Simulation summary

crystal  case  theory  remark  intensity-weighted band center in the harmonic approximation [cm⁻¹]
α-cristobalite SiO2(101) with 4.9 single silanols per nm²  band of the umbrella of CH3 bonded to Si (2 modes per cell) at the reacting site after the step O-H* + SiMe3(OMe) → O-SiMe2(OMe)* + CH4, 1.6 nm² cell  rev-vdW-DF2  such values missed their lab check in r2SCAN+rVV10; the product may have lower forms  1251